Relaxed structures from a DFT study of Zr on Al's site at the 1/2⟨110⟩ 60° dislocation in Al (Fm-3m)

They can include metastable forms and reference structures, such as a clean host or a free molecule. Learned potentials proposed many of the starting structures, and made any amorphous part.

The defect in the dipole's cell (Al629Zr), relaxed in PBEsol with the first 423 atoms held:
630
Lattice="43.3893 0 -0.7098 1.2841 27.7781 0.7352 0 0 8.5178" pbc="T T T"
Al 25.912 0.876 -0.267
Al 20.826 1.059 -0.305
Al 42.283 10.453 -0.291
Al 39.009 12.646 -0.262
Al 30.989 0.85 -0.162
Al 27.617 3.15 -0.191
Al 22.583 3.271 -0.233
Al 24.313 5.518 -0.17
Al 40.767 8.048 -0.192
Al 37.442 10.248 -0.186
Al 36.067 0.99 -0.058
Al 32.639 3.179 -0.118
Al 37.671 3.33 -0.068
Al 29.294 5.449 -0.14
Al 34.268 5.519 -0.109
Al 39.254 5.678 -0.104
Al 35.867 7.873 -0.133
Al 41.154 1.187 -0.003
Al 42.734 3.523 -0.03
Al 2.209 8.272 0.344
Al 3.698 10.674 0.251
Al 0.896 5.864 0.652
Al 35.736 26.431 0.666
Al 2.873 1.386 0.794
Al 4.491 3.717 0.83
Al 39.265 24.295 0.781
Al 44.328 24.488 0.819
Al 40.845 26.63 0.753
Al 41.233 19.77 0.943
Al 42.745 22.14 0.854
Al 8.019 1.49 0.991
Al 42.991 15.171 1.014
Al 39.718 17.365 1.043
Al 23.372 0.953 1.127
Al 18.273 1.177 1.109
Al 13.153 1.408 1.09
Al 9.747 3.768 1.118
Al 6.125 5.994 1.135
Al 41.42 12.756 1.096
Al 28.449 0.841 1.194
Al 25.104 3.194 1.203
Al 20.053 3.373 1.179
Al 14.944 3.61 1.175
Al 21.814 5.596 1.242
Al 43.195 8.152 1.166
Al 39.868 10.345 1.187
Al 33.527 0.907 1.316
Al 30.129 3.143 1.265
Al 35.153 3.246 1.332
Al 26.805 5.466 1.262
Al 31.78 5.468 1.298
Al 36.758 5.592 1.316
Al 16.768 5.804 1.251
Al 41.759 5.77 1.322
Al 11.492 6.012 1.274
Al 18.676 8.045 1.302
Al 38.322 7.954 1.264
Al 13.914 8.303 1.338
Al 38.609 1.086 1.392
Al 40.196 3.424 1.367
Al 9.278 8.399 1.398
Al 15.6 10.571 1.396
Al 10.841 10.766 1.463
Al 12.485 13.056 1.479
Al 14.131 15.335 1.505
Al 9.285 15.421 1.545
Al 15.8 17.611 1.541
Al 2.543 26.828 1.519
Al 4.59 8.361 1.597
Al 6.091 10.733 1.584
Al 7.673 13.087 1.55
Al 4.438 15.35 1.617
Al 1.169 17.57 1.647
Al 6.042 17.709 1.586
Al 10.927 17.733 1.557
Al 2.744 19.945 1.594
Al 12.593 20.028 1.586
Al 7.667 20.05 1.58
Al 4.342 22.299 1.57
Al 14.298 22.302 1.631
Al 9.317 22.37 1.6
Al 5.97 24.639 1.578
Al 7.621 26.969 1.622
Al 2.851 12.971 1.67
Al 16.026 24.549 1.694
Al 10.992 24.67 1.651
Al 12.698 26.944 1.728
Al 1.298 10.569 1.763
Al 17.784 26.762 1.766
Al 1.9 3.621 2.147
Al 38.295 26.529 2.14
Al 0.314 1.288 2.159
Al 3.465 5.945 2.217
Al 36.709 24.197 2.152
Al 41.802 24.394 2.223
Al 43.389 26.731 2.198
Al 5.437 1.463 2.298
Al 43.678 19.864 2.326
Al 40.24 22.048 2.268
Al 7.12 3.751 2.441
Al 43.83 12.869 2.449
Al 42.132 17.473 2.403
Al 20.826 1.059 2.534
Al 15.714 1.298 2.523
Al 10.59 1.477 2.476
Al 42.283 10.453 2.548
Al 40.58 15.061 2.495
Al 25.912 0.876 2.572
Al 27.617 3.15 2.649
Al 22.583 3.271 2.606
Al 17.508 3.488 2.596
Al 12.357 3.721 2.583
Al 40.767 8.048 2.648
Al 39.009 12.646 2.577
Al 30.989 0.85 2.677
Al 32.639 3.179 2.722
Al 29.294 5.449 2.7
Al 24.312 5.518 2.669
Al 34.268 5.519 2.73
Al 19.304 5.694 2.663
Al 39.254 5.678 2.736
Al 14.176 5.92 2.684
Al 8.78 6.023 2.666
Al 35.867 7.873 2.706
Al 16.274 8.166 2.736
Al 37.442 10.248 2.653
Al 36.067 0.99 2.781
Al 41.154 1.187 2.837
Al 37.671 3.33 2.771
Al 42.734 3.523 2.809
Al 11.592 8.408 2.785
Al 17.988 10.436 2.791
Al 13.221 10.698 2.846
Al 6.946 8.365 2.88
Al 8.466 10.761 2.934
Al 14.886 12.964 2.875
Al 10.078 13.096 2.929
Al 16.541 15.235 2.907
Al 11.711 15.399 2.942
Al 5.264 13.044 3.023
Al 6.861 15.402 2.995
Al 3.602 17.651 3.031
Al 8.484 17.739 2.988
Al 13.367 17.689 2.969
Al 5.204 20.01 3.003
Al 15.051 19.967 3.008
Al 10.131 20.057 3.002
Al 1.852 22.226 2.984
Al 6.83 22.35 3.002
Al 11.806 22.353 3.037
Al 3.457 24.572 2.968
Al 8.481 24.676 3.034
Al 5.082 26.911 2.983
Al 3.698 10.674 3.091
Al 2.017 15.271 3.087
Al 16.796 22.224 3.058
Al 18.557 24.448 3.121
Al 13.506 24.626 3.097
Al 10.161 26.978 3.105
Al 2.209 8.272 3.184
Al 20.337 26.644 3.191
Al 15.237 26.868 3.173
Al 0.896 5.864 3.491
Al 35.736 26.431 3.505
Al 2.873 1.386 3.633
Al 39.265 24.295 3.62
Al 40.845 26.63 3.592
Al 4.491 3.717 3.669
Al 42.745 22.14 3.694
Al 44.328 24.488 3.658
Al 8.019 1.49 3.83
Al 41.233 19.77 3.782
Al 18.273 1.177 3.948
Al 13.153 1.408 3.929
Al 41.42 12.756 3.935
Al 42.991 15.171 3.853
Al 39.718 17.365 3.882
Al 28.449 0.841 4.033
Al 23.372 0.953 3.966
Al 25.104 3.194 4.042
Al 20.053 3.373 4.018
Al 14.944 3.61 4.014
Al 9.747 3.768 3.958
Al 6.125 5.994 3.974
Al 43.195 8.152 4.005
Al 39.868 10.345 4.027
Al 30.129 3.143 4.105
Al 26.805 5.466 4.102
Al 31.78 5.468 4.137
Al 21.814 5.596 4.082
Al 16.768 5.804 4.09
Al 11.492 6.012 4.114
Al 18.676 8.045 4.142
Al 38.322 7.954 4.104
Al 33.527 0.907 4.155
Al 38.609 1.086 4.231
Al 35.153 3.246 4.171
Al 40.196 3.424 4.206
Al 36.758 5.592 4.155
Al 41.759 5.77 4.161
Al 13.914 8.303 4.177
Al 9.278 8.399 4.238
Al 15.6 10.571 4.235
Al 10.841 10.766 4.302
Al 12.485 13.056 4.318
Al 14.131 15.335 4.344
Al 4.59 8.361 4.436
Al 6.091 10.733 4.423
Al 7.673 13.087 4.389
Al 9.285 15.421 4.384
Al 15.8 17.611 4.38
Al 6.042 17.709 4.425
Al 10.927 17.733 4.397
Al 2.744 19.945 4.433
Al 12.593 20.028 4.425
Al 7.667 20.05 4.419
Al 4.342 22.299 4.409
Al 9.317 22.37 4.44
Al 5.97 24.639 4.417
Al 2.543 26.828 4.358
Al 2.851 12.971 4.509
Al 4.438 15.35 4.456
Al 1.169 17.57 4.487
Al 14.298 22.302 4.47
Al 16.026 24.549 4.533
Al 10.992 24.67 4.49
Al 7.621 26.969 4.461
Al 1.298 10.569 4.602
Al 17.784 26.762 4.605
Al 12.698 26.944 4.567
Al 0.314 1.288 4.998
Al 1.9 3.621 4.986
Al 36.709 24.197 4.991
Al 38.295 26.529 4.98
Al 43.389 26.731 5.037
Al 5.437 1.463 5.137
Al 3.465 5.945 5.056
Al 40.24 22.048 5.107
Al 41.802 24.394 5.062
Al 42.132 17.473 5.243
Al 43.678 19.864 5.165
Al 10.59 1.477 5.316
Al 7.12 3.751 5.281
Al 43.83 12.869 5.289
Al 40.58 15.061 5.334
Al 25.912 0.876 5.411
Al 20.826 1.059 5.374
Al 15.714 1.298 5.362
Al 22.583 3.271 5.445
Al 17.508 3.488 5.436
Al 12.357 3.721 5.422
Al 42.283 10.453 5.387
Al 39.009 12.646 5.417
Al 30.989 0.85 5.516
Al 27.617 3.15 5.488
Al 29.294 5.449 5.539
Al 24.312 5.518 5.508
Al 19.304 5.694 5.502
Al 14.176 5.92 5.523
Al 8.78 6.023 5.506
Al 35.867 7.873 5.545
Al 40.767 8.048 5.487
Al 37.442 10.248 5.493
Al 36.067 0.99 5.62
Al 32.639 3.179 5.561
Al 37.671 3.33 5.61
Al 42.734 3.523 5.648
Al 34.268 5.519 5.57
Al 39.254 5.678 5.575
Al 16.274 8.166 5.576
Al 11.592 8.408 5.624
Al 17.988 10.436 5.63
Al 41.154 1.187 5.676
Al 6.946 8.365 5.72
Al 13.221 10.698 5.685
Al 14.886 12.964 5.714
Al 16.541 15.235 5.746
Al 8.466 10.761 5.773
Al 10.078 13.096 5.768
Al 6.861 15.402 5.835
Al 11.711 15.399 5.781
Al 8.484 17.739 5.827
Al 13.367 17.689 5.809
Al 5.204 20.01 5.842
Al 15.051 19.967 5.847
Al 10.131 20.057 5.841
Al 1.852 22.226 5.823
Al 6.83 22.35 5.841
Al 3.457 24.572 5.807
Al 5.082 26.911 5.823
Al 3.698 10.674 5.93
Al 5.264 13.044 5.863
Al 2.017 15.271 5.926
Al 3.602 17.651 5.871
Al 16.796 22.224 5.897
Al 11.806 22.353 5.877
Al 13.506 24.626 5.936
Al 8.481 24.676 5.873
Al 10.161 26.978 5.945
Al 2.209 8.272 6.023
Al 18.557 24.448 5.96
Al 20.337 26.644 6.031
Al 15.237 26.868 6.012
Al 0.896 5.864 6.33
Al 35.736 26.431 6.344
Al 40.845 26.63 6.432
Al 2.873 1.386 6.472
Al 4.491 3.717 6.508
Al 42.745 22.14 6.533
Al 39.265 24.295 6.459
Al 44.328 24.488 6.497
Al 41.233 19.77 6.622
Al 8.019 1.49 6.669
Al 42.991 15.171 6.692
Al 39.718 17.365 6.722
Al 23.372 0.953 6.806
Al 18.273 1.177 6.787
Al 13.153 1.408 6.769
Al 9.747 3.768 6.797
Al 6.125 5.994 6.814
Al 43.195 8.152 6.845
Al 41.42 12.756 6.775
Al 28.449 0.841 6.873
Al 30.129 3.143 6.944
Al 25.104 3.194 6.882
Al 20.053 3.373 6.858
Al 14.944 3.61 6.853
Al 26.805 5.466 6.941
Al 21.814 5.596 6.921
Al 16.768 5.804 6.929
Al 38.322 7.954 6.943
Al 39.868 10.345 6.866
Al 33.527 0.907 6.995
Al 35.153 3.246 7.01
Al 40.196 3.424 7.046
Al 31.78 5.468 6.976
Al 36.758 5.592 6.995
Al 41.759 5.77 7
Al 11.493 6.012 6.953
Al 18.676 8.045 6.981
Al 13.914 8.303 7.016
Al 38.609 1.086 7.071
Al 9.278 8.399 7.077
Al 15.6 10.571 7.074
Al 10.841 10.766 7.142
Al 7.673 13.087 7.228
Al 12.485 13.056 7.157
Al 14.131 15.335 7.183
Al 9.285 15.421 7.223
Al 15.8 17.611 7.219
Al 10.927 17.733 7.236
Al 4.342 22.299 7.248
Al 2.543 26.828 7.197
Al 4.59 8.361 7.275
Al 6.091 10.733 7.262
Al 2.851 12.971 7.348
Al 4.438 15.35 7.295
Al 1.169 17.57 7.326
Al 6.042 17.709 7.265
Al 2.744 19.945 7.273
Al 12.593 20.028 7.264
Al 7.667 20.05 7.258
Al 14.298 22.302 7.31
Al 9.317 22.37 7.279
Al 5.97 24.639 7.256
Al 10.992 24.67 7.33
Al 7.621 26.969 7.301
Al 1.298 10.569 7.442
Al 16.026 24.549 7.372
Al 17.784 26.762 7.445
Al 12.698 26.944 7.406
Al 0.314 1.288 7.838
Al 1.9 3.621 7.826
Al 36.709 24.197 7.831
Al 38.295 26.529 7.819
Al 3.465 5.945 7.895
Al 40.24 22.048 7.947
Al 41.802 24.394 7.901
Al 43.389 26.731 7.876
Al 5.437 1.463 7.977
Al 43.678 19.864 8.005
Al 7.12 3.751 8.12
Al 43.83 12.869 8.128
Al 42.132 17.473 8.082
Al 15.714 1.298 8.202
Al 10.59 1.477 8.155
Al 40.58 15.061 8.174
Al 17.508 3.488 8.275
Al 12.357 3.721 8.262
Al 19.304 5.694 8.341
Al 8.78 6.023 8.345
Al 14.176 5.92 8.362
Al 16.274 8.166 8.415
Al 11.592 8.408 8.464
Al 17.988 10.436 8.47
Al 13.221 10.698 8.524
Al 6.946 8.365 8.559
Al 8.466 10.761 8.613
Al 14.886 12.964 8.553
Al 10.078 13.096 8.607
Al 16.541 15.235 8.586
Al 11.711 15.399 8.621
Al 13.367 17.689 8.648
Al 3.457 24.572 8.647
Al 5.264 13.044 8.702
Al 6.861 15.402 8.674
Al 3.602 17.651 8.71
Al 8.484 17.739 8.667
Al 5.204 20.01 8.681
Al 15.051 19.967 8.687
Al 10.131 20.057 8.68
Al 1.852 22.226 8.663
Al 16.796 22.224 8.737
Al 6.83 22.35 8.681
Al 11.806 22.353 8.716
Al 8.481 24.676 8.713
Al 5.082 26.911 8.662
Al 2.017 15.271 8.766
Al 18.557 24.448 8.8
Al 13.506 24.626 8.776
Al 10.161 26.978 8.784
Al 20.337 26.644 8.87
Al 15.237 26.868 8.852
Al 34.192 12.452 -0.154
Al 26.022 7.792 -0.125
Al 30.944 7.766 -0.118
Al 21.109 7.939 -0.124
Al 27.688 10.102 -0.095
Al 32.575 10.102 -0.122
Al 22.81 10.207 -0.078
Al 29.341 12.406 -0.082
Al 30.967 14.713 -0.087
Al 24.48 12.482 -0.045
Al 26.122 14.773 -0.021
Al 29.385 19.444 0.07
Al 24.685 19.533 0.128
Al 27.054 21.836 0.194
Al 32.475 21.828 0.295
Al 28.847 24.042 0.337
Al 23.65 24.222 0.284
Al 25.455 26.416 0.37
Al 30.583 26.328 0.464
Al 34.117 24.098 0.625
Al 37.709 21.954 0.805
Al 38.175 14.946 1.143
Al 36.412 19.541 1.129
Al 36.602 12.539 1.217
Al 34.929 17.136 1.221
Al 28.481 7.763 1.296
Al 33.406 7.805 1.298
Al 23.562 7.852 1.293
Al 25.248 10.13 1.329
Al 30.127 10.079 1.313
Al 35.013 10.16 1.272
Al 31.771 12.402 1.307
Al 33.372 14.753 1.284
Al 20.39 10.315 1.355
Al 26.903 12.433 1.361
Al 22.069 12.584 1.388
Al 17.277 12.839 1.432
Al 28.552 14.72 1.383
Al 23.725 14.857 1.426
Al 30.209 17.054 1.389
Al 31.701 19.461 1.429
Al 18.94 15.114 1.467
Al 25.366 17.127 1.469
Al 20.621 17.388 1.509
Al 27.022 19.448 1.53
Al 22.323 19.668 1.569
Al 17.5 19.88 1.586
Al 29.803 21.791 1.618
Al 24.403 21.916 1.625
Al 19.299 22.13 1.637
Al 26.235 24.11 1.718
Al 21.093 24.337 1.703
Al 31.476 24.069 1.84
Al 28.015 26.344 1.821
Al 22.894 26.527 1.777
Al 33.166 26.352 1.999
Al 35.133 21.872 2.07
Al 38.812 19.667 2.43
Al 37.325 17.245 2.543
Al 35.772 14.839 2.638
Al 26.02 7.79 2.714
Al 30.944 7.767 2.72
Al 21.108 7.938 2.716
Al 27.688 10.084 2.741
Al 32.569 10.102 2.717
Al 34.185 12.456 2.687
Al 32.549 17.076 2.728
Al 34.041 19.45 2.723
Al 22.81 10.205 2.757
Al 29.333 12.391 2.757
Al 24.472 12.471 2.794
Al 19.67 12.711 2.83
Al 26.12 14.747 2.823
Al 30.952 14.721 2.761
Al 21.329 14.986 2.864
Al 27.782 17.051 2.852
Al 23.002 17.259 2.91
Al 18.215 17.508 2.947
Al 29.368 19.428 2.924
Al 24.7 19.523 2.957
Al 19.929 19.778 2.997
Al 27.097 21.824 3.038
Al 32.472 21.825 3.13
Al 21.833 22.023 3.052
Al 23.657 24.219 3.124
Al 28.853 24.058 3.176
Al 25.452 26.422 3.208
Al 30.587 26.33 3.303
Al 34.115 24.098 3.467
Al 37.712 21.957 3.643
Al 38.178 14.947 3.984
Al 36.419 19.545 3.969
Al 28.479 7.762 4.139
Al 33.408 7.803 4.137
Al 23.561 7.854 4.133
Al 35.009 10.163 4.11
Al 31.755 12.407 4.147
Al 36.598 12.543 4.055
Al 33.36 14.766 4.121
Al 34.938 17.137 4.058
Al 25.244 10.125 4.171
Al 30.128 10.074 4.152
Al 20.392 10.315 4.193
Al 26.895 12.402 4.198
Al 22.064 12.582 4.233
Al 28.524 14.722 4.219
Al 30.16 17.067 4.217
Al 17.28 12.836 4.272
Al 23.711 14.841 4.261
Al 18.936 15.111 4.308
Al 25.394 17.1 4.284
Al 20.613 17.386 4.348
Al 27.036 19.409 4.348
Al 31.702 19.46 4.27
Al 22.333 19.656 4.402
Al 17.496 19.881 4.426
Al 29.818 21.799 4.456
Al 24.434 21.911 4.454
Al 19.303 22.127 4.476
Al 21.098 24.337 4.541
Al 26.241 24.123 4.554
Al 22.892 26.529 4.617
Al 31.476 24.068 4.68
Al 28.02 26.351 4.661
Al 33.171 26.354 4.84
Al 35.14 21.871 4.912
Al 38.812 19.665 5.271
Al 37.325 17.244 5.383
Al 34.181 12.458 5.525
Al 35.771 14.84 5.476
Al 26.02 7.789 5.555
Al 30.943 7.766 5.562
Al 21.11 7.939 5.553
Al 27.687 10.082 5.586
Al 32.57 10.102 5.555
Al 22.81 10.206 5.602
Al 29.333 12.39 5.593
Al 24.471 12.47 5.633
Al 30.948 14.723 5.597
Al 32.548 17.073 5.55
Al 34.042 19.451 5.561
Al 19.671 12.71 5.673
Al 26.115 14.745 5.65
Al 21.331 14.985 5.707
Al 27.77 17.054 5.665
Al 23.004 17.259 5.738
Al 29.356 19.414 5.743
Al 18.215 17.509 5.787
Al 24.693 19.531 5.788
Al 19.931 19.779 5.836
Al 27.098 21.831 5.857
Al 21.829 22.026 5.886
Al 32.459 21.819 5.972
Al 28.849 24.056 6.017
Al 23.655 24.219 5.962
Al 25.452 26.422 6.05
Al 30.588 26.331 6.144
Al 34.111 24.095 6.306
Al 37.712 21.954 6.484
Al 38.175 14.946 6.822
Al 36.414 19.542 6.808
Al 35.012 10.16 6.949
Al 36.601 12.54 6.894
Al 34.931 17.135 6.896
Al 28.481 7.761 6.979
Al 33.407 7.805 6.977
Al 23.563 7.853 6.971
Al 25.248 10.129 7.015
Al 30.127 10.077 6.994
Al 20.39 10.314 7.032
Al 26.902 12.431 7.036
Al 31.769 12.401 6.984
Al 28.545 14.724 7.05
Al 33.371 14.756 6.955
Al 30.199 17.052 7.034
Al 22.068 12.584 7.076
Al 17.278 12.839 7.112
Al 23.726 14.855 7.097
Al 18.939 15.114 7.148
Al 25.362 17.139 7.108
Al 31.695 19.451 7.106
Al 20.623 17.389 7.185
Al 27.009 19.478 7.177
Al 22.325 19.674 7.241
Al 17.5 19.881 7.265
Al 29.784 21.784 7.291
Al 24.408 21.911 7.292
Al 19.298 22.132 7.315
Al 26.236 24.108 7.39
Al 21.092 24.339 7.38
Al 31.47 24.062 7.518
Al 28.016 26.34 7.503
Al 22.892 26.527 7.456
Al 35.139 21.872 7.749
Al 33.166 26.35 7.678
Al 38.811 19.667 8.11
Al 37.322 17.245 8.221
Al 35.774 14.836 8.314
Al 32.558 17.063 8.397
Al 34.039 19.454 8.396
Al 19.671 12.711 8.511
Al 21.337 14.987 8.545
Zr 27.791 17.11 8.516
Al 23 17.272 8.584
Al 18.219 17.508 8.626
Al 19.928 19.783 8.676
Al 21.827 22.027 8.73
